Calculated properties

The (116) surface of VFe4Co [#123] was studied in r2SCAN meta-GGA, where its specific surface energy equals 2.83 J/m².
The (130) surface of Ir2InB2 [#65] was studied in r2SCAN meta-GGA (remark: perhaps lowered by a distortion), where its specific surface energy equals 0.04 J/m².